Computed values

Task: estimate the r2SCAN+rVV10 result for a LiIn₂S₄(1 1 1) slab in Fd3̄m (remark: perhaps lowered by a distortion).
Answer: surface energy 0.31 J/m²

Q: What does Meep, on r2SCAN with the gap of HSE06 give for gallium orthovanadate (GaVO₄) in P1̄?
A: The wire-grid extinction ratio at 193 nm is 48.3 dB and the wire-grid transmittance at 193 nm is 28 %.

Task: estimate the DFT (r2SCAN) result for Rb2CdZn2GeTe6 in C2/c (temperature: 300).
Answer: lattice thermal conductivity in its best direction at 300 K by the Boltzmann equation in r2SCAN 0.35 W/(m K), mean lattice thermal conductivity with one isotope of each element at 300 K by the Boltzmann equation in r2SCAN 0.30 W/(m K), share of the heat-carrying phonons' scattering that is by four-phonon collisions at 300 K by the Boltzmann equation in r2SCAN 23.1 %, free path beyond which half of the heat is carried at 300 K by the Boltzmann equation in r2SCAN 8.1 nm, lattice thermal conductivity along a at 300 K by the Boltzmann equation in r2SCAN 0.35 W/(m K) and lattice thermal conductivity along b at 300 K by the Boltzmann equation in r2SCAN 0.34 W/(m K)

Task: estimate the anisotropic Eliashberg theory in r2SCAN result for Si₃B₁₁ in Cm (spin-orbit: if heavy).
Answer: superconducting temperature by anisotropic Eliashberg theory in r2SCAN, with any correction for spin-orbit coupling 6.3 K